formula	case	method	remark	result
gaseous ReO(OH)	name: hydroxooxorhenium	ωB97M-V//ωB97X-D3(BJ)	not checked against measurements	vertical ionization energy 8.63 eV; adiabatic ionization energy 8.56 eV; vertical electron affinity 1.45 eV; adiabatic electron affinity 1.68 eV; anion vertical detachment energy 1.89 eV
gaseous InCl2(NiPr2)	name: dichloro(diisopropylamido)indium	PBE0-D3(BJ)//ωB97X-D3(BJ)	not checked against measurements	vertical ionization energy 8.02 eV; adiabatic ionization energy 7.42 eV; vertical electron affinity 0.31 eV; adiabatic electron affinity 1.74 eV; anion vertical detachment energy 2.60 eV
gaseous MgH	name: magnesium monohydride	r²SCAN-D4//ωB97X-D3(BJ)	not checked against measurements	vertical ionization energy 7.10 eV; adiabatic ionization energy 7.09 eV; vertical electron affinity 0.64 eV; adiabatic electron affinity 0.72 eV; anion vertical detachment energy 0.75 eV
gaseous TiH2F	name: fluorodihydridotitanium	B2GP-PLYP-D3(BJ)//ωB97X-D3(BJ)	not checked against measurements	vertical ionization energy 9.17 eV; adiabatic ionization energy (the cation is rearranged) 7.47 eV; vertical electron affinity 0.81 eV; adiabatic electron affinity 1.06 eV; anion vertical detachment energy 1.37 eV
gaseous RuH2(CO)2	name: dicarbonyldihydridoruthenium	PBE0-D3(BJ)//ωB97X-D3(BJ)	not checked against measurements	vertical ionization energy 8.70 eV; adiabatic ionization energy (the cation is rearranged) 8.16 eV; vertical electron affinity 0.91 eV; adiabatic electron affinity 1.50 eV; anion vertical detachment energy 3.50 eV
gaseous Ir(C2H4)	name: (ethylene)iridium	PBE0-D3(BJ)//ωB97X-D3(BJ)	not checked against measurements	vertical ionization energy 7.48 eV; adiabatic ionization energy 7.48 eV; vertical electron affinity 0.58 eV
gaseous SnMeCl	name: chloro(methyl)tin	ωB97M-V//ωB97X-D3(BJ)	not checked against measurements	vertical ionization energy 8.82 eV; adiabatic ionization energy 8.55 eV; vertical electron affinity 1.01 eV; adiabatic electron affinity 1.17 eV; anion vertical detachment energy 1.26 eV
gaseous Mg(tBu)Cl	name: (tert-butyl)chloromagnesium	r²SCAN-D4//ωB97X-D3(BJ)	not checked against measurements	vertical ionization energy 8.10 eV; adiabatic ionization energy 7.33 eV; vertical electron affinity 0.19 eV; adiabatic electron affinity 0.86 eV; anion vertical detachment energy 1.35 eV